Simulation summary

[HSE06] K2NaAlF6 (space group Fm-3m): calculated band gap = 9.51 eV
[r2SCAN+rVV10] Na2Sn2O3 (space group I213): calculated band gap = 0.26 eV
[r2SCAN+rVV10] As2Te4Zr5 (space group C2/m, #12): calculated band gap = 0.00 eV
[HSE06+D3] GeScSe3 (space group Cmc21, #36): calculated band gap = 0.00 eV